Calculated properties

CoVSi [F-43m]
functional: DFT-r2SCAN
me*: 0.40 m0

rhombohedral tungsten disulfide, ε_[0001] = -1%, uniaxial
functional: GFN1-xTB (tight binding)
remark: doubtful
me*: 0.59 m0

Cd3SeTe2 [P3m1]
functional: DFT-PBE
remark: doubtful: the gap is so narrow that the bands may be inverted
me*: 0.04 m0

lanthanum lutetium oxide [R-3c]
functional: DFT-PBE
remark: doubtful
me*: 0.64 m0

Pb2Se2VO8Cl [P2_1], applied [010]–[100] shear of +0.75%
functional: DFT-PBEsol
remark: doubtful
me*: 2.07 m0

Ti2SnBaO6 [Amm2]
functional: DFT-r2SCAN
me*: 0.90 m0

BaCaSn2O6 [P4/mmm]
functional: SCAN
me*: 0.19 m0

In3Sc3YN7 [I4mm]
functional: DFT-PBE
remark: doubtful: the gap is so narrow that the bands may be inverted
me*: 0.23 m0

W2Mo2S3Se5 [P3m1], -1% biaxial strain in the (0001) plane
functional: GLLB-SC
me*: 0.56 m0

silicon carbide [P3m1]
functional: DFT-PBE
me*: 0.34 m0
experimental value: SiC (phase not stated): electron mass = 0.6 m_e

PbSbAsO6 [P-31c]
functional: DFT-PBEsol
me*: 0.36 m0

zinc silicon nitride [P3m1]
functional: DFT (LDA)
me*: 0.31 m0